Calculated properties

crystal  symmetry  system  functional  remark  result
diamond cubic Si  Fd-3m  B–N complex (B<sub>Si</sub>–N<sub>Si</sub>), charge -1, spin 1/2, about C3v symmetry, nucleus: Si with 4 Si at 2.35 to 2.36 Å, 8.13 Å from the atom with the most spin, mean of 3 alike  r2SCAN on HSE06 geometries  sensitive to the k-mesh  net unpaired spin inside the atomic Voronoi polyhedron 0.004 electrons
4H-SiC  P6<sub>3</sub>mc  Ti–vacancy complex (Ti<sub>Si</sub>–V<sub>Si</sub>), 4H polytype, charge -3, spin 1/2, on the hexagonal site of Si and the quasi-cubic site of Si, about C1 symmetry, nucleus: C with 3 Si at 1.80 to 1.82 Å, 3.37 Å from the atom with the most spin  r2SCAN on HSE06 geometries  -  net unpaired spin inside the atomic Voronoi polyhedron 0.070 electrons
InGaZnO4  P2/m  S on O's site, Ga and Zn ordered in rows, charge +1, spin 1/2, on the O site with 2 Ga and 2 Zn at a mean 2.03 Å, about Cs symmetry, nucleus: Ga with 3 O at 1.82 to 1.89 Å and 1 S at 2.25 Å, 2.25 Å from the atom with the most spin, mean of 2 alike  DD-PBE0 on HSE06 geometries  this charge is never the stable one  net unpaired spin inside the atomic Voronoi polyhedron -0.006 electrons
β-Si3N4  P63/m  interstitial Au, charge -2, spin 1/2, about Cs symmetry, nucleus: Si with 4 N at 1.74 to 1.79 Å, 2.92 Å from the atom with the most spin  PBEsol on HSE06 geometries  this charge is never the stable one  net unpaired spin inside the atomic Voronoi polyhedron 0.008 electrons
zinc-blende SiGe  -  B–H complex (B<sub>Ge</sub>–H<sub>i</sub>), an ordered alloy, charge -1, spin 1/2, about C3v symmetry, nucleus: Si with 1 H at 1.75 Å and 3 Ge at 2.37 Å, with the most spin  r2SCAN on HSE06 geometries  this charge is never the stable one; probably depends on the cell's size  net unpaired spin inside the atomic Voronoi polyhedron 0.234 electrons
ferroelectric orthorhombic HfO<sub>2</sub>  -  C substitutional on O (C<sub>O</sub>), charge +1, spin 1/2, on the O site with 4 Hf at a mean 2.18 Å, about C1 symmetry, nucleus: Hf with 6 O at 2.05 to 2.25 Å and 1 C at 2.36 Å, 2.36 Å from the atom with the most spin  PBEsol on HSE06 geometries  the electron may be partly the host's own  net unpaired spin inside the atomic Voronoi polyhedron 0.056 electrons
ZrHfO<sub>4</sub>  Pc  Cu substitutional on Hf (Cu<sub>Hf</sub>), polar orthorhombic phase, Hf and Zr in alternate (001) planes, charge +2, spin 3/2, about C1 symmetry, nucleus: Cu with 4 O at 1.80 to 1.87 Å, part of the defect, 2.78 Å from the atom with the most spin  DD-PBE0 on HSE06 geometries  a lower, rearranged state exists  net unpaired spin inside the atomic Voronoi polyhedron 0.002 electrons
alpha-quartz SiO<sub>2</sub>  -  Pt interstitial defect (Pt<sub>i</sub>), charge +1, spin 1/2, about C2 symmetry, nucleus: Si with 4 O at 1.60 to 1.64 Å, 3.28 Å from the atom with the most spin, mean of 2 alike  PBEsol on HSE06 geometries  -  net unpaired spin inside the atomic Voronoi polyhedron 0.000 electrons
alpha-Al<sub>2</sub>O<sub>3</sub>  R-3c  C–N complex (C<sub>O</sub>–N<sub>O</sub>), charge +1, spin 1, about C1 symmetry, nucleus: Al with 5 O at 1.86 to 1.99 Å and 1 C at 2.02 Å, 2.02 Å from the atom with the most spin  DD-PBE0 on HSE06 geometries  the ground state is unsure  net unpaired spin inside the atomic Voronoi polyhedron 0.078 electrons
beta-Ga<sub>2</sub>O<sub>3</sub>  C2/m  Cu substitutional on Ga (Cu<sub>Ga</sub>), charge -1, spin 1/2, on the Ga site with 6 O at a mean 2.00 Å, about C1 symmetry, nucleus: Cu with 6 O at 1.95 to 2.25 Å, part of the defect and with the most spin  hybrid DFT (HSE06)  -  net unpaired spin inside the atomic Voronoi polyhedron 0.797 electrons; net s-electron spin within the atom's projector augmented-wave sphere 0.009 electrons; p-projected spin magnetization within the atom's PAW sphere -0.001 electrons; N<sub>d</sub>↑ − N<sub>d</sub>↓ in the atom's PAW sphere 0.796 electrons
Si2N2O  Cmc21  vacancy of O next to interstitial H, charge -2, spin 1/2, about C1 symmetry, nucleus: Si with 3 N at 1.79 to 1.83 Å and 1 Si at 2.29 Å, 2.29 Å from the atom with the most spin  hybrid DFT (HSE06)  -  net unpaired spin inside the atomic Voronoi polyhedron 0.227 electrons; net s-electron spin within the atom's projector augmented-wave sphere 0.013 electrons; p-projected spin magnetization within the atom's PAW sphere 0.044 electrons; N<sub>d</sub>↑ − N<sub>d</sub>↓ in the atom's PAW sphere 0.023 electrons
bixbyite Y<sub>2</sub>O<sub>3</sub>  -  oxygen divacancy (V<sub>O</sub>–V<sub>O</sub>), charge -1, spin 1/2, about C2 symmetry, nucleus: Y with 5 O at 2.28 to 2.31 Å, 3.96 Å from the atom with the most spin, mean of 2 alike  hybrid DFT (HSE06)  -  net unpaired spin inside the atomic Voronoi polyhedron 0.102 electrons; net s-electron spin within the atom's projector augmented-wave sphere 0.008 electrons; p-projected spin magnetization within the atom's PAW sphere 0.013 electrons; N<sub>d</sub>↑ − N<sub>d</sub>↓ in the atom's PAW sphere 0.037 electrons
HfSiO<sub>4</sub>  I4<sub>1</sub>/amd  B substitutional on Si (B<sub>Si</sub>), charge 0, spin 1/2, about Cs symmetry, nucleus: Si with 4 O at 1.62 to 1.63 Å, 3.2 Å from the atom with the most spin  PBEsol on HSE06 geometries  -  net unpaired spin inside the atomic Voronoi polyhedron -0.001 electrons
zinc-blende GaAs  F-43m  interstitial H, charge 0, spin 1/2, about C3v symmetry, nucleus: Ga with 4 As at 2.44 to 2.46 Å, 5.86 Å from the atom with the most spin, mean of 3 alike  PBEsol on HSE06 geometries  this charge is never the stable one  net unpaired spin inside the atomic Voronoi polyhedron 0.014 electrons
A-type La<sub>2</sub>O<sub>3</sub>  -  La monovacancy (V<sub>La</sub>), charge -2, spin 1/2, about Cs symmetry, nucleus: La with 7 O at 2.31 to 2.79 Å, 2.73 Å from the atom with the most spin, mean of 2 alike  r2SCAN on HSE06 geometries  this charge is never the stable one; the state is in doubt  net unpaired spin inside the atomic Voronoi polyhedron 0.000 electrons
monoclinic ZrO2  P21/c  interstitial Zr, charge +3, spin 1/2, about C1 symmetry, nucleus: Zr with 7 O at 2.01 to 2.26 Å, 2.96 Å from the atom with the most spin  r2SCAN on HSE06 geometries  -  net unpaired spin inside the atomic Voronoi polyhedron 0.028 electrons